Relaxed structures from a DFT study of As on Si's site next to N on C's site in SiC (P63mc)

They can include metastable forms and reference structures, such as a clean host or a free molecule. Learned potentials proposed many of the starting structures, and made any amorphous part.

A periodic cell (AsC199NSi199), relaxed in HSE06:
400
Lattice="15.3642 0 0 -7.6821 13.3058 0 0 0 20.1129" pbc="T T T"
Si 0 0 0.001
Si 3.073 0 0.002
Si 6.145 0 0.001
Si 9.218 0 -0.002
Si 12.291 0 -0.002
Si -1.537 2.661 0.002
Si 1.537 2.661 0.005
Si 4.609 2.661 0.005
Si 7.683 2.661 0.002
Si 10.755 2.661 -0.001
Si -3.073 5.322 -0.002
Si -0.001 5.323 0.001
Si 3.073 5.324 0.002
Si 6.146 5.323 0.001
Si 9.219 5.322 -0.002
C 1.539 2.656 1.892
C 4.607 2.656 1.892
C 7.682 2.658 1.887
C 10.755 2.658 1.886
C 13.828 2.658 1.887
C 0.001 5.319 1.886
C 3.073 5.321 1.887
C 6.145 5.319 1.886
C 9.218 5.319 1.884
C 12.292 5.319 1.884
C -1.536 7.979 1.881
C 1.537 7.982 1.883
C 4.609 7.982 1.883
C 7.681 7.979 1.881
C 10.755 7.979 1.881
C -3.072 10.642 1.884
C 0.001 10.643 1.881
C 3.073 10.644 1.883
C 6.144 10.643 1.881
C 9.218 10.642 1.884
C -7.681 13.303 1.888
C -4.609 13.301 1.888
C -1.538 13.303 1.888
C 1.536 13.304 1.885
C 4.61 13.304 1.885
Si 0 1.771 2.517
Si 3.073 1.764 2.526
Si 6.145 1.771 2.517
Si 9.218 1.771 2.515
Si 12.292 1.771 2.515
Si -1.536 4.432 2.514
Si 1.538 4.432 2.516
Si 4.608 4.432 2.516
Si 7.681 4.432 2.514
Si 10.755 4.432 2.514
Si -3.072 7.092 2.511
Si 0.002 7.093 2.512
Si 3.073 7.095 2.513
Si 6.144 7.093 2.512
Si 9.218 7.092 2.511
Si -4.609 9.751 2.509
Si -1.533 9.752 2.507
Si 1.537 9.756 2.512
Si 4.608 9.756 2.512
Si 7.678 9.752 2.507
Si -6.144 12.415 2.517
Si -3.074 12.415 2.517
Si 0 12.416 2.514
Si 3.073 12.417 2.513
Si 6.146 12.416 2.514
C 0.001 1.769 4.408
C 3.073 1.753 4.426
C 6.144 1.769 4.408
C 9.218 1.77 4.407
C 12.292 1.77 4.407
C -1.535 4.43 4.406
C 1.539 4.427 4.407
C 4.606 4.427 4.407
C 7.68 4.43 4.406
C 10.755 4.43 4.406
C -3.072 7.089 4.403
C 0.004 7.089 4.402
C 3.073 7.092 4.405
C 6.142 7.089 4.402
C 9.217 7.089 4.403
C -4.609 9.747 4.397
C -1.528 9.745 4.393
C 7.674 9.745 4.393
C 1.538 9.754 4.404
C 4.608 9.754 4.404
C -6.145 12.409 4.412
C -3.073 12.409 4.412
C -0.001 12.414 4.406
C 3.073 12.416 4.405
C 6.147 12.414 4.406
Si -1.535 2.657 5.029
Si 1.538 2.654 5.033
Si 4.608 2.654 5.033
Si 7.68 2.657 5.029
Si 10.755 2.656 5.028
Si 0.003 5.316 5.026
Si 3.073 5.318 5.028
Si 6.142 5.316 5.026
Si 9.217 5.316 5.027
Si 12.293 5.316 5.027
Si -1.532 7.973 5.022
Si 1.537 7.979 5.025
Si 4.608 7.979 5.025
Si 7.678 7.973 5.022
Si 10.755 7.975 5.024
Si -3.063 10.626 5.009
Si 0.001 10.638 5.023
Si 3.073 10.641 5.026
Si 6.145 10.638 5.023
Si 9.208 10.626 5.009
Si -7.681 13.301 5.028
Si -1.538 13.301 5.028
Si 1.536 13.302 5.027
Si 4.61 13.302 5.027
Si -4.609 13.281 5.059
C -1.533 2.656 6.916
C 1.541 2.653 6.917
C 4.604 2.654 6.917
C 7.679 2.656 6.916
C 10.755 2.655 6.914
C 0.006 5.314 6.911
C 3.073 5.32 6.914
C 6.14 5.314 6.911
C 9.216 5.312 6.913
C 12.294 5.312 6.912
C -1.529 7.966 6.906
C 1.538 7.98 6.911
C 4.608 7.98 6.911
C 7.675 7.966 6.906
C 10.755 7.969 6.911
C -3.049 10.612 6.88
C 0 10.639 6.91
C 3.073 10.643 6.913
C 6.145 10.639 6.91
C 9.194 10.612 6.88
C -7.679 13.303 6.915
C -1.539 13.303 6.915
C 1.535 13.302 6.913
C 4.611 13.302 6.913
C -4.609 13.248 6.985
Si 7.68 0.882 7.542
Si 10.755 0.881 7.541
Si 13.83 0.882 7.542
Si 0.004 3.544 7.548
Si 3.073 3.548 7.547
Si 6.142 3.545 7.548
Si 9.217 3.54 7.543
Si 12.293 3.54 7.543
Si -1.531 6.196 7.54
Si 1.537 6.207 7.542
Si 4.608 6.207 7.542
Si 7.676 6.196 7.54
Si 10.755 6.195 7.54
Si -3.066 8.843 7.54
Si 9.212 8.843 7.54
Si -0.001 8.863 7.538
Si 3.073 8.869 7.54
Si 6.147 8.863 7.538
Si -4.609 11.404 7.512
Si -1.542 11.525 7.525
Si 1.534 11.528 7.539
Si 4.611 11.528 7.539
Si 7.688 11.525 7.525
Si 1.536 0.883 7.553
Si 4.61 0.883 7.553
N -4.61 10.916 9.172
C 7.678 0.882 9.435
C 10.755 0.88 9.434
C 13.832 0.882 9.435
C 1.486 0.976 9.444
C 4.659 0.977 9.444
C 9.217 3.535 9.435
C 12.293 3.535 9.435
C -0.007 3.567 9.439
C 3.073 3.57 9.441
C 6.152 3.567 9.439
C -1.529 6.187 9.432
C 1.535 6.218 9.435
C 4.611 6.218 9.435
C 7.674 6.187 9.432
C 10.755 6.18 9.431
C -3.036 8.786 9.43
C 9.181 8.786 9.43
C -0.002 8.869 9.431
C 3.073 8.874 9.432
C 6.147 8.869 9.431
C -1.588 11.53 9.417
C 1.525 11.53 9.431
C 4.621 11.53 9.431
C 7.734 11.529 9.417
Si 10.755 7.949 10.043
Si -3.096 10.555 9.995
Si -0.022 10.644 10.046
Si 6.168 10.644 10.046
Si 9.241 10.554 9.995
Si 0.004 0.002 10.058
As 3.073 0.049 10.124
Si 6.141 0.002 10.058
Si -1.531 2.66 10.057
Si 1.53 2.711 10.075
Si 4.616 2.711 10.075
Si 7.677 2.66 10.057
Si 10.755 2.654 10.055
Si 0 5.327 10.058
Si 3.073 5.34 10.06
Si 6.145 5.327 10.058
Si 9.215 5.308 10.054
Si 12.295 5.308 10.054
Si -1.517 7.946 10.056
Si 7.663 7.946 10.056
Si 1.537 7.991 10.054
Si 4.609 7.991 10.054
Si 3.073 10.647 10.052
Si 1.534 13.304 10.054
Si 4.612 13.304 10.054
C 0.007 0.008 11.942
C 6.138 0.008 11.942
C 9.216 0.003 11.941
C 12.294 0.003 11.941
C -1.534 2.664 11.944
C 7.68 2.664 11.944
C 10.755 2.661 11.942
C -3.072 5.321 11.941
C -0.002 5.336 11.946
C 3.073 5.339 11.948
C 6.148 5.336 11.946
C 9.218 5.321 11.941
C -1.537 7.986 11.942
C 1.535 7.993 11.941
C 4.611 7.993 11.941
C 7.682 7.986 11.942
C 10.755 7.979 11.934
C -6.116 10.662 11.893
C -3.103 10.662 11.893
C -0.01 10.653 11.933
C 3.073 10.652 11.938
C 6.155 10.653 11.933
C 1.534 2.691 11.959
C 4.612 2.691 11.959
C 3.073 0.088 12.071
Si -1.551 9.768 12.548
Si 7.697 9.768 12.548
Si 0.005 1.787 12.576
Si 3.073 1.839 12.622
Si 6.141 1.787 12.576
Si 9.217 1.778 12.571
Si 12.293 1.778 12.571
Si -1.535 4.44 12.572
Si 7.68 4.44 12.572
Si 10.755 4.436 12.569
Si 1.533 4.459 12.583
Si 4.613 4.459 12.583
Si -3.073 7.096 12.566
Si -0.001 7.107 12.575
Si 3.073 7.111 12.573
Si 6.147 7.107 12.575
Si 9.219 7.096 12.566
Si -4.609 9.757 12.558
Si 1.532 9.767 12.565
Si 4.614 9.767 12.565
Si -6.143 12.431 12.578
Si -3.076 12.431 12.578
Si -0.005 12.426 12.568
Si 3.073 12.424 12.569
Si 6.15 12.426 12.568
C -1.546 9.768 14.446
C 7.691 9.768 14.446
C 0.004 1.782 14.469
C 3.073 1.811 14.502
C 6.141 1.782 14.469
C 9.217 1.779 14.463
C 12.293 1.779 14.463
C -1.535 4.441 14.464
C 7.681 4.441 14.464
C 10.755 4.438 14.462
C 1.535 4.452 14.473
C 4.611 4.452 14.473
C -3.074 7.099 14.459
C -0.001 7.106 14.465
C 3.073 7.108 14.465
C 6.147 7.106 14.465
C 9.219 7.099 14.459
C -4.609 9.763 14.453
C 1.533 9.766 14.458
C 4.612 9.766 14.458
C -6.145 12.424 14.466
C -3.073 12.424 14.466
C -0.002 12.426 14.46
C 3.073 12.425 14.461
C 6.148 12.426 14.46
Si 0.001 0.007 15.086
Si 3.073 0.018 15.084
Si 6.145 0.007 15.086
Si 9.218 0.005 15.082
Si 12.292 0.005 15.082
Si -1.536 2.667 15.086
Si 1.533 2.68 15.103
Si 4.612 2.68 15.103
Si 7.681 2.667 15.086
Si 10.755 2.665 15.084
Si -3.073 5.326 15.083
Si -0.003 5.333 15.089
Si 3.073 5.335 15.091
Si 6.148 5.333 15.089
Si 9.219 5.326 15.083
Si -4.609 7.987 15.079
Si -1.54 7.992 15.077
Si 1.535 7.993 15.084
Si 4.61 7.993 15.084
Si 7.686 7.992 15.077
Si -6.142 10.65 15.082
Si -3.076 10.65 15.082
Si -0.005 10.651 15.076
Si 3.073 10.651 15.08
Si 6.151 10.651 15.076
C 0.001 0.004 16.972
C 3.073 0.007 16.972
C 6.145 0.004 16.972
C 9.218 0.003 16.969
C 12.292 0.003 16.969
C -1.537 2.665 16.973
C 1.532 2.67 16.984
C 4.613 2.67 16.984
C 7.682 2.665 16.973
C 10.755 2.664 16.97
C -3.073 5.325 16.969
C -0.002 5.328 16.974
C 3.073 5.329 16.976
C 6.147 5.328 16.974
C 9.219 5.325 16.969
C -4.609 7.987 16.966
C -1.538 7.99 16.965
C 1.536 7.989 16.97
C 4.61 7.989 16.97
C 7.684 7.99 16.965
C -6.144 10.648 16.968
C -3.074 10.648 16.968
C -0.003 10.648 16.964
C 3.073 10.648 16.966
C 6.148 10.648 16.964
Si 1.536 0.893 17.603
Si 4.61 0.893 17.603
Si 7.682 0.89 17.6
Si 10.755 0.889 17.598
Si 13.828 0.89 17.6
Si -0.003 3.554 17.607
Si 3.073 3.555 17.607
Si 6.149 3.554 17.607
Si 9.219 3.551 17.599
Si 12.291 3.551 17.599
Si -1.538 6.214 17.598
Si 1.535 6.215 17.601
Si 4.61 6.215 17.601
Si 7.684 6.214 17.598
Si 10.755 6.212 17.597
Si -3.074 8.874 17.597
Si -0.002 8.875 17.596
Si 3.073 8.875 17.598
Si 6.147 8.875 17.596
Si 9.22 8.874 17.597
Si -4.609 11.537 17.598
Si -1.538 11.535 17.597
Si 1.535 11.534 17.595
Si 4.61 11.534 17.595
Si 7.683 11.535 17.597
C 1.537 0.888 19.494
C 4.609 0.888 19.494
C 7.682 0.887 19.492
C 10.755 0.887 19.49
C 13.828 0.887 19.492
C -0.001 3.549 19.497
C 3.073 3.55 19.497
C 6.146 3.549 19.497
C 9.219 3.548 19.491
C 12.291 3.548 19.491
C -1.537 6.21 19.489
C 1.536 6.211 19.492
C 4.61 6.211 19.492
C 7.683 6.21 19.489
C 10.755 6.209 19.488
C -3.073 8.871 19.489
C -0.001 8.872 19.488
C 3.073 8.872 19.489
C 6.146 8.872 19.488
C 9.219 8.871 19.489
C -4.609 11.533 19.49
C -1.537 11.532 19.489
C 1.536 11.532 19.487
C 4.609 11.532 19.487
C 7.682 11.532 19.489
Si -4.609 7.983 20.109
Si -1.537 7.983 20.109
Si 1.536 7.985 20.111
Si 4.609 7.985 20.111
Si 7.682 7.983 20.109
Si -6.146 10.645 20.111
Si -3.073 10.645 20.111
Si 0 10.645 20.109
Si 3.073 10.646 20.109
Si 6.145 10.645 20.109

A periodic cell (AsC199NSi199, charge +2), relaxed in DD-r2SCAN (15.1% exact exchange):
400
Lattice="15.3472 0 0 -7.6736 13.2911 0 0 0 20.0951" pbc="T T T"
Si -0.001 0 -0.001
Si 3.069 0 -0.001
Si 6.139 0 -0.001
Si 9.208 0 -0.001
Si 12.277 0 -0.001
Si -1.536 2.659 -0.001
Si 1.534 2.659 -0.001
Si 4.604 2.659 -0.001
Si 7.673 2.659 -0.001
Si 10.743 2.659 -0.001
Si -3.07 5.317 -0.001
Si 0 5.317 -0.001
Si 3.069 5.318 -0.001
Si 6.138 5.317 -0.001
Si 9.208 5.317 -0.001
Si -4.605 7.975 -0.001
Si -1.535 7.975 -0.001
Si 1.535 7.975 -0.001
Si 4.603 7.975 -0.001
Si 7.672 7.975 -0.001
Si -6.14 10.633 -0.001
Si -3.069 10.633 -0.001
Si 0 10.633 -0.001
Si 3.069 10.633 -0.001
Si 6.138 10.633 -0.001
C 0 0 1.885
C 3.069 0.001 1.886
C 6.138 0.001 1.886
C 9.207 0 1.885
C 12.277 0 1.884
C -1.535 2.659 1.883
C 1.535 2.659 1.885
C 4.604 2.658 1.886
C 7.673 2.659 1.885
C 10.743 2.659 1.883
C -3.07 5.317 1.883
C 0 5.317 1.883
C 3.07 5.317 1.885
C 6.138 5.316 1.885
C 9.208 5.317 1.883
C -4.605 7.975 1.884
C -1.535 7.975 1.883
C 1.534 7.975 1.884
C 4.604 7.975 1.884
C 7.673 7.975 1.884
C -6.139 10.634 1.886
C -3.07 10.634 1.885
C 0 10.634 1.885
C 3.069 10.633 1.884
C 6.138 10.633 1.884
Si -0.002 1.773 2.508
Si 3.069 1.773 2.507
Si 6.14 1.773 2.508
Si 9.209 1.773 2.509
Si 12.277 1.773 2.509
Si -1.536 4.431 2.509
Si 1.534 4.432 2.508
Si 4.604 4.431 2.51
Si 7.674 4.432 2.509
Si 10.743 4.431 2.509
Si -3.07 7.088 2.509
Si 0 7.089 2.509
Si 3.069 7.09 2.51
Si 6.138 7.089 2.51
Si 9.208 7.089 2.509
Si -4.605 9.746 2.508
Si -1.534 9.746 2.508
Si 1.535 9.747 2.51
Si 4.603 9.747 2.51
Si 7.672 9.746 2.509
Si -6.139 12.406 2.509
Si -3.069 12.405 2.507
Si 0 12.405 2.51
Si 3.069 12.405 2.51
Si 6.137 12.405 2.508
C -0.001 1.773 4.402
C 3.069 1.773 4.406
C 6.139 1.773 4.405
C 9.208 1.773 4.402
C 12.277 1.773 4.402
C -1.535 4.431 4.401
C 1.534 4.432 4.402
C 4.604 4.429 4.408
C 7.673 4.431 4.402
C 10.743 4.431 4.401
C -3.07 7.089 4.401
C 0 7.089 4.402
C 3.069 7.089 4.403
C 6.138 7.089 4.403
C 9.208 7.089 4.402
C -4.605 9.747 4.402
C -1.534 9.747 4.402
C 1.534 9.747 4.403
C 4.603 9.747 4.403
C 7.673 9.747 4.402
C -6.137 12.407 4.409
C -3.069 12.406 4.406
C -0.002 12.406 4.408
C 3.068 12.405 4.403
C 6.138 12.405 4.402
Si 3.072 0.002 5.009
Si 6.139 0.002 5.012
Si 9.21 0.002 5.018
Si 12.276 0.001 5.018
Si 15.343 0.001 5.013
Si 1.53 2.663 5.011
Si 4.605 2.659 5.012
Si 7.678 2.661 5.016
Si 10.744 2.66 5.019
Si 13.81 2.66 5.017
Si -3.07 5.317 5.019
Si -0.002 5.318 5.018
Si 3.068 5.319 5.018
Si 6.141 5.318 5.019
Si 9.209 5.317 5.019
Si -1.535 7.973 5.018
Si 1.534 7.975 5.019
Si 4.603 7.975 5.02
Si 7.673 7.974 5.018
Si 10.743 7.972 5.017
Si -3.068 10.628 5.011
Si 0 10.631 5.018
Si 3.069 10.633 5.02
Si 6.137 10.632 5.018
Si 9.206 10.629 5.013
C -0.001 0 6.906
C 3.076 0.004 6.932
C 6.135 0.003 6.924
C 9.207 0.001 6.908
C 12.277 0 6.907
C -1.536 2.659 6.906
C 1.533 2.662 6.905
C 4.605 2.655 6.924
C 7.675 2.66 6.906
C 10.743 2.659 6.906
C -3.07 5.317 6.906
C -0.001 5.317 6.906
C 3.069 5.315 6.908
C 6.138 5.316 6.908
C 9.208 5.317 6.906
C -4.604 7.974 6.906
C -1.535 7.975 6.906
C 1.534 7.975 6.907
C 4.603 7.974 6.907
C 7.673 7.975 6.907
C -6.14 10.633 6.906
C -3.068 10.631 6.905
C -0.002 10.634 6.908
C 3.068 10.633 6.907
C 6.138 10.633 6.907
Si 1.522 0.895 7.497
Si 4.613 0.892 7.481
Si 7.683 0.893 7.527
Si 10.744 0.889 7.532
Si 13.807 0.89 7.529
Si -0.007 3.55 7.529
Si 9.213 3.548 7.532
Si 12.276 3.546 7.533
Si 3.063 3.551 7.526
Si 6.149 3.55 7.527
Si -1.536 6.202 7.532
Si 1.532 6.204 7.532
Si 4.604 6.205 7.532
Si 7.676 6.203 7.532
Si 10.743 6.201 7.533
Si -3.069 8.853 7.529
Si 0 8.859 7.532
Si 3.069 8.861 7.534
Si 6.138 8.86 7.533
Si 9.208 8.855 7.529
Si -4.604 11.505 7.497
Si -1.533 11.511 7.526
Si 1.536 11.519 7.532
Si 4.602 11.519 7.533
Si 7.669 11.517 7.528
C 1.524 0.908 9.411
N 4.631 0.902 9.412
C 7.659 0.893 9.422
C 10.739 0.889 9.424
C 13.815 0.89 9.423
C -0.001 3.544 9.423
C 3.075 3.527 9.422
C 6.137 3.529 9.422
C 9.208 3.545 9.425
C 12.277 3.545 9.425
C -1.536 6.203 9.424
C 1.535 6.199 9.424
C 4.604 6.2 9.425
C 7.673 6.199 9.424
C 10.743 6.203 9.425
C -3.071 8.861 9.423
C -0.004 8.864 9.424
C 3.068 8.861 9.425
C 6.139 8.86 9.425
C 9.212 8.862 9.423
C -4.592 11.5 9.411
C -1.548 11.533 9.422
C 1.532 11.521 9.425
C 4.603 11.52 9.425
C 7.674 11.52 9.424
Si 10.744 2.66 10.049
Si -3.07 5.317 10.048
Si -0.003 5.322 10.049
Si 3.071 5.326 10.05
Si 6.139 5.324 10.049
Si 9.21 5.317 10.049
Si -1.532 7.97 10.049
Si 1.536 7.976 10.048
Si 4.602 7.976 10.048
Si 7.669 7.972 10.048
Si 0.009 10.63 10.05
Si 3.069 10.632 10.048
Si 6.129 10.628 10.049
Si 1.54 13.288 10.049
Si 4.599 13.29 10.048
Si 1.524 2.695 10.062
Si 4.611 2.71 10.058
Si 7.684 2.665 10.054
Si 13.807 2.662 10.05
Si 10.743 7.969 10.05
Si -3.044 10.607 10.062
Si 9.177 10.612 10.058
As -4.637 13.273 10.064
Si -1.488 13.272 10.058
Si 7.639 13.276 10.058
C 0 0.001 11.93
C 6.127 0.008 11.916
C 9.206 0.003 11.928
C 12.276 0.002 11.93
C 4.604 2.645 11.916
C -1.536 2.659 11.931
C 1.533 2.66 11.932
C 7.674 2.659 11.931
C 10.743 2.659 11.93
C -3.07 5.317 11.931
C -0.002 5.317 11.93
C 3.069 5.314 11.929
C 6.139 5.314 11.928
C 9.208 5.317 11.93
C -4.605 7.975 11.931
C -1.536 7.974 11.93
C 1.533 7.975 11.93
C 4.604 7.974 11.93
C 7.674 7.974 11.93
C -6.138 10.633 11.93
C -3.07 10.632 11.932
C -0.003 10.634 11.929
C 3.068 10.634 11.93
C 6.138 10.633 11.93
C 3.081 0.007 11.958
Si -0.009 1.777 12.568
Si 3.064 1.806 12.581
Si 6.149 1.778 12.568
Si 9.212 1.774 12.565
Si 12.275 1.774 12.564
Si -1.537 4.433 12.564
Si 1.53 4.441 12.567
Si 4.605 4.441 12.561
Si 7.677 4.434 12.565
Si 10.743 4.431 12.564
Si -3.07 7.086 12.564
Si 0 7.089 12.564
Si 3.069 7.092 12.563
Si 6.137 7.09 12.563
Si 9.208 7.087 12.564
Si -4.605 9.738 12.568
Si -1.528 9.739 12.567
Si 1.537 9.746 12.563
Si 4.601 9.746 12.563
Si 7.665 9.741 12.566
Si -6.17 12.388 12.578
Si -3.044 12.385 12.582
Si 0.009 12.402 12.561
Si 3.069 12.404 12.563
Si 6.128 12.402 12.566
C 6.138 1.772 14.447
C 9.208 1.773 14.45
C 12.277 1.773 14.45
C 4.604 4.427 14.445
C 7.673 4.431 14.45
C -0.001 7.089 14.45
C 3.069 7.088 14.449
C 6.138 7.088 14.449
C 9.208 7.089 14.45
C 1.533 9.748 14.449
C 4.603 9.747 14.449
C 7.674 9.747 14.45
C -6.136 12.407 14.449
C -0.004 12.408 14.445
C 3.068 12.406 14.449
C 6.139 12.406 14.45
C -0.001 1.773 14.45
C 3.07 1.772 14.451
C -1.535 4.431 14.45
C 1.534 4.431 14.45
C 10.743 4.431 14.45
C -3.07 7.089 14.45
C -4.604 9.747 14.45
C -1.536 9.747 14.45
C -3.07 12.406 14.451
Si 3.07 0.001 15.08
Si 6.142 0.003 15.078
Si 9.209 0.002 15.073
Si 12.275 0.002 15.075
Si 15.342 0.003 15.077
Si 1.529 2.662 15.078
Si 4.607 2.661 15.078
Si 7.677 2.661 15.075
Si 10.743 2.66 15.075
Si 13.809 2.661 15.076
Si -3.071 5.317 15.075
Si -0.003 5.318 15.075
Si 3.068 5.318 15.074
Si 6.14 5.317 15.073
Si 9.209 5.317 15.075
Si -1.535 7.972 15.075
Si 1.534 7.975 15.074
Si 4.603 7.975 15.074
Si 7.673 7.973 15.075
Si 10.743 7.971 15.076
Si -3.069 10.627 15.079
Si 0 10.632 15.074
Si 3.069 10.633 15.074
Si 6.137 10.632 15.075
Si 9.208 10.628 15.077
C 0 0 16.955
C 3.069 0.001 16.955
C 6.138 0.001 16.955
C 9.207 0 16.954
C 12.277 0 16.955
C -1.535 2.658 16.956
C 1.535 2.658 16.956
C 4.604 2.658 16.955
C 7.673 2.658 16.955
C 10.742 2.658 16.955
C -3.07 5.317 16.956
C 0 5.317 16.956
C 3.07 5.316 16.954
C 6.138 5.316 16.954
C 9.208 5.317 16.955
C -4.605 7.975 16.956
C -1.535 7.975 16.956
C 1.534 7.975 16.955
C 4.604 7.975 16.955
C 7.673 7.975 16.955
C -6.139 10.634 16.955
C -3.07 10.634 16.956
C -0.001 10.634 16.954
C 3.069 10.633 16.955
C 6.138 10.633 16.955
Si 1.533 0.887 17.586
Si 4.605 0.887 17.587
Si 7.675 0.887 17.586
Si 10.742 0.887 17.585
Si 13.811 0.887 17.586
Si -0.002 3.546 17.586
Si 3.069 3.546 17.586
Si 6.139 3.546 17.586
Si 9.208 3.545 17.585
Si 12.277 3.545 17.585
Si -1.535 6.203 17.586
Si 1.534 6.203 17.585
Si 4.604 6.204 17.585
Si 7.673 6.203 17.585
Si 10.743 6.202 17.585
Si -3.07 8.86 17.586
Si 0 8.861 17.585
Si 3.069 8.861 17.585
Si 6.138 8.861 17.585
Si 9.207 8.86 17.586
Si -4.605 11.518 17.587
Si -1.534 11.519 17.586
Si 1.535 11.519 17.585
Si 4.603 11.519 17.585
Si 7.672 11.519 17.586
C 1.535 0.886 19.474
C 4.604 0.887 19.475
C 7.673 0.886 19.474
C 10.742 0.886 19.474
C 13.812 0.886 19.474
C 0 3.545 19.474
C 3.069 3.545 19.474
C 6.138 3.545 19.474
C 9.207 3.545 19.474
C 12.277 3.545 19.474
C -1.535 6.203 19.474
C 1.535 6.203 19.474
C 4.604 6.203 19.474
C 7.673 6.203 19.474
C 10.742 6.203 19.474
C -3.07 8.862 19.474
C 0 8.862 19.474
C 3.069 8.861 19.474
C 6.138 8.861 19.474
C 9.208 8.862 19.474
C -4.605 11.52 19.474
C -1.535 11.52 19.474
C 1.534 11.519 19.474
C 4.604 11.519 19.474
C 7.673 11.519 19.474
